formula  symmetry  functional  net magnetic moment μ [μB/atom]
Co2CuNaF8  Cmmm  r2SCAN+U  0.39
CuCaGe2O6  C2/c  r2SCAN+U  0.00
Co12Fe5La2  R-3m  DFT-r2SCAN  1.73
BiPuO4  I41/amd  r2SCAN+U  0.53
ZnNiCoF6  P-31c  r2SCAN+U  0.11
GaZnTi2  Fm-3m  DFT-r2SCAN  0.21
Zn3CaRb2F12  R-3m  DFT-r2SCAN  0.11
ZnFe2Y5  I4/mcm  DFT-r2SCAN  0.00
FeC6O4Cl2·3H2O  C2/c  r2SCAN+U+rVV10  0.18
IrAuF6  P-1  DFT-r2SCAN  0.25
TiSrF5  C2/c  r2SCAN+U  0.00
Mg5Y4Ca  P4/mmm  DFT-r2SCAN  0.03
ZnEuSb2  P4/nmm  r2SCAN+rVV10  0.00
PdZrSc4  P4/mmm  DFT-r2SCAN  0.00
C6H6CuN2O4  C2/c  r2SCAN+rVV10  0.00
PuY2Rb3Te6  C2/m  r2SCAN+rVV10  0.00
Ru2MnHf  Fm-3m  DFT-r2SCAN  0.00
Fe2Li2Si4O11  P-1  r2SCAN+U  0.42
AgTlF5  Immm  DFT-r2SCAN  0.00
NiPbF6  R-3  r2SCAN+U  0.00
CuFe3Nb2  P63/mmc  DFT-r2SCAN  0.00
RuCoLa2O8  P-1  r2SCAN+U  0.00
CrIn3F6  Fm-3m  r2SCAN+U  0.00
ZrMn3Rh4  Im-3m  DFT-r2SCAN  1.71
ZnV3P4O14  P21/c  r2SCAN+U  0.00
Cu3Sr2O4Br2  I4/mmm  r2SCAN+U  0.09
NpI4  C2/c  r2SCAN+rVV10  0.00
NpNaF5  C2/c  DFT-r2SCAN  0.43
VTi4Te8  R-3m  r2SCAN+rVV10  0.07
FeSr3O4F  I4/mcm  r2SCAN+U  0.00
SnMgSc4C2  P-6m2  DFT-r2SCAN  0.00
CaSr2Ba3  Cmmm  DFT-r2SCAN  0.00